formula	symmetry	system	functional	remark	result
gallium arsenide	F-43m	As on Ga's site at the Ga core of the 90° Shockley partial, Burgers vector 1/6⟨112⟩, line along ⟨110⟩, glide plane (111), core structure: glide set, with the double-period reconstruction, one defect per 16.0 Å of line	DFT-r2SCAN	not checked against measurements	charge transition level ε(+2/+1) in the bulk, relative to the VBM 0.22 eV; charge transition level ε(+1/0) in the bulk, relative to the VBM 0.61 eV
silicon	Fd-3m	interstitial Zn at the 30° Shockley partial, Burgers vector 1/6⟨112⟩, line along ⟨110⟩, glide plane (111), core structure: glide set, with its core atoms paired along the line, one defect per 15.4 Å of line	DFT-r2SCAN	not checked against measurements	charge transition level ε(+2/+1) in the bulk, relative to the VBM 0.03 eV; charge transition level ε(+1/0) in the bulk, relative to the VBM 0.40 eV
silicon carbide	P6_3mc	interstitial Si at the Si core of the basal 30° Shockley partial, 4H polytype, Burgers vector 1/3⟨1-100⟩, line along ⟨11-20⟩, glide plane (0001), core structure: glide set, with its core atoms paired along the line, one defect per 12.3 Å of line	DFT-r2SCAN	not checked against measurements	charge transition level ε(+2/+1) at the dislocation core, relative to the bulk VBM 1.06 eV; charge transition level ε(+1/0) at the dislocation core, relative to the bulk VBM 1.23 eV; charge transition level ε(+3/+2) in the bulk, relative to the VBM 0.53 eV; charge transition level ε(+2/0) in the bulk, relative to the VBM 1.80 eV
gallium nitride	P6_3mc	interstitial Li at the threading edge (a-type) dislocation, Burgers vector 1/3⟨11-20⟩, line along [0001], glide plane (1-100), core structure: 5/7 ring, one defect per 10.4 Å of line	DFT-r2SCAN	not checked against measurements	charge transition level ε(+1/0) at the dislocation core, relative to the bulk VBM 1.18 eV; charge transition level ε(0/-1) at the dislocation core, relative to the bulk VBM 1.73 eV